First-principles data

## CaGeO3 in P-1, triclinic, Ge antisite on the Ca site, most favourable growth environment for this defect, position 2i, (x, y, z) = (0.07, 0.43, 0.17)
r2SCAN with HSE06 band edges results
remark: further charges may be stable
formation energy with Fermi level in mid gap: 0.27 eV